| Formula | Space group | Method | Remark | ΔE_mix vs. P4/mmm Sr2HfTiO6 and P4/mmm Pb2HfTiO6 [meV atom⁻¹] |
|---|---|---|---|---|
| orthorhombic SrPbHfTiO6 | Pmmm, no. 47 | WC | doubtful: it includes the strain energy of another functional's geometry | -0.564 |